DFT results

KYS2 in R-3m, (11-20) surface, 10.1 Å film by HSE06 → conduction band minimum below the vacuum level 2.00 eV
GeBi2Te4 in R-3m, sheet, 2L by LDA → conduction band minimum below the vacuum level 4.51 eV
β-InGaO3, (001) surface, film 11.8 angstroms in thickness by RPBE → conduction band minimum below the vacuum level 5.64 eV
Ga3SeS2, sheet by LDA → conduction band minimum below the vacuum level 3.71 eV
alpha-SnO in P4/nmm, sheet, 1 layer by LDA → conduction band minimum below the vacuum level 2.78 eV [experiment: SnO (P4/nmm): electron affinity 3.8 eV (printed film about 4 nm thick, UPS)]
Sn2PbGeSe4, sheet by LDA (remark: doubtful) → conduction band minimum below the vacuum level 3.56 eV
Al2PAs in R3m, (11-20) surface, film 7.9 angstroms in thickness by PBEsol → conduction band minimum below the vacuum level 4.41 eV
B2NP, (11-20) film, slab thickness of about 7 Å, indexed in the ordered cell, P atoms nearest the surface replaced with As by r2SCAN+D4 → conduction band minimum below the vacuum level 4.43 eV